{"formula": "FeCo4Ge", "sg": "C2/m", "case": "(110) surface, 12.6 Å film", "xc": "DFT-r2SCAN", "calculated band-gap energy [eV]": 0.0}
{"formula": "monoclinic Ag₂S₆TiV₂", "sg": "C2/m", "xc": "DFT-r2SCAN", "mean density of states in a window of roughly ±0.4 eV centred on EF [states/eV per atom]": 0.458}
{"formula": "(110) tetragonal N₅TiZr₄ surface", "sg": "I4/m", "case": "film 5.0 angstroms in thickness", "xc": "DFT-PBEsol", "calculated band-gap energy [eV]": 0.0}
{"formula": "Ti6AlGaC", "sg": "F-43m", "xc": "DFT-PBEsol", "net magnetic moment μ [μ_B/atom]": 0.2}
{"formula": "wurtzite-stannite copper zinc germanium sulfide", "case": "W replacing Zn, 1 out of 4", "xc": "vdW-DF-cx", "remark": "doubtful: it includes the strain energy of another functional's geometry", "substitution energy [eV]": 3.0}
{"formula": "tetragonal Cu₄Ga₂MnTi", "sg": "P4/mmm", "case": "W replacing Ti, 1 out of 4", "xc": "BEEF-vdW", "remark": "doubtful: it includes the strain energy of another functional's geometry", "substitution energy [eV]": 2.3}
{"formula": "triclinic AgAsSe₄Tl₂", "sg": "P1", "case": "Hg replacing Ag, 1 out of 4", "xc": "MACE-MPA-0 (machine-learned potential)", "substitution energy [eV]": 0.1}
{"formula": "tetragonal Ga₂InTe₄", "sg": "I4̄", "case": "neutral Ga-on-In antisite defect, 35-atom host supercell, chemical potentials taken from the elemental phases", "xc": "AM05", "remark": "doubtful: it includes the strain energy of another functional's geometry", "ΔEf [eV]": -0.1}
{"formula": "EuH2", "sg": "Pnma", "case": "(010) surface, 7.3 Å film", "xc": "DFT-r2SCAN", "EA [eV]": 1.5}
{"formula": "half-Heusler TiPtGe", "sg": "F-43m", "case": "Ru substituting for Ti, 1 in 8", "xc": "vdW-DF2", "remark": "doubtful: it includes the strain energy of another functional's geometry", "substitution energy [eV]": 3.7}
{"formula": "Sc₃Se", "case": "(001) slab, thickness ~8 Å, In replacing the outermost Sc atoms", "xc": "DFT-HSE06", "calculated band-gap energy [eV]": 0.0}
{"formula": "orthorhombic Ge₂Nb₅Sb", "sg": "Fmmm", "case": "As replacing Sb, 1 out of 4", "xc": "DFT-r2SCAN", "a [Å]": 9.590, "b-axis length [Å]": 9.591, "lattice constant c [Å]": 12.10, "average distance from the dopant site to its 10 nearest neighbors [Å]": 2.805, "relative change in volume per atom [%]": -1.263}
{"formula": "(001) cubic strontium hexafluorogermanate surface", "sg": "Fm3̄m", "case": "film 12.6 angstroms in thickness", "xc": "HISS", "calculated direct band gap [eV]": 9.362}
{"formula": "MgZr3Ti2", "sg": "P4/mmm", "case": "(110) surface, 6.4 Å film", "xc": "DFT-HSE06", "work function [eV]": 3.6}
{"formula": "(100) orthorhombic La₂Pd₂Pt surface", "sg": "Immm", "case": "film 12.4 angstroms in thickness", "xc": "HSEsol", "calculated band-gap energy [eV]": 0.0}
{"formula": "trigonal Al₈Cu₂MoNb", "sg": "P312", "case": "neutral missing Cu atom (next to 9 Al and 3 Mo), simulation box of 36 atoms", "xc": "DFT-r2SCAN", "mean outward NN displacement Δr around the defect [Å]": -0.010, "max. displacement of host atoms [Å]": 0.292}
{"formula": "tetragonal AsHf₂", "sg": "I4/mmm", "xc": "DFT-r2SCAN", "atomic volume [Å³/atom]": 19}
{"formula": "CsNa5Bi2", "sg": "P3m1", "case": "neutral Na-on-Bi antisite (11-fold site), 32-atom cell", "xc": "AM05", "remark": "doubtful", "M_tot per cell [μ_B]": 0.234, "maximum spin magnetic moment on a single atom [μ_B]": 0.003}
{"formula": "rhombohedral AuCo₃Sb₁₂", "sg": "R3̄", "xc": "DFT (LDA)", "mean density of states in a window of roughly ±0.4 eV centred on EF [states/eV per atom]": 0.441}
{"formula": "orthorhombic Fe₅MnNi₄", "sg": "Pmmm", "xc": "DFT-r2SCAN", "net magnetic moment μ [μ_B/atom]": 2.1}
{"formula": "(001) orthorhombic Ni₅PPt₆ surface", "sg": "Immm", "case": "film 11.5 angstroms in thickness", "xc": "DFT-HSE06", "remark": "doubtful: it includes the strain energy of another functional's geometry", "surface energy [J/m^2]": 2.0}
{"formula": "(110) tetragonal Al₄Co₃Mn surface", "sg": "P4/mmm", "case": "film 8.0 angstroms in thickness", "xc": "DFT-PBEsol", "surface energy [J/m^2]": 2.3}
{"formula": "Mn3Pt2Ni5", "sg": "Pmmm", "case": "(110) surface, 8.4 Å film", "xc": "DFT-HSE06", "calculated band-gap energy [eV]": 0.0}
{"formula": "cubic CoNiSnZr", "sg": "F4̄3m", "case": "Pd replacing Co, 1 out of 8", "xc": "r²SCAN+rVV10", "spin polarization near the Fermi level [%]": -50.04, "M_tot per cell [μ_B]": 12.27, "maximum spin magnetic moment on a single atom [μ_B]": 1.556}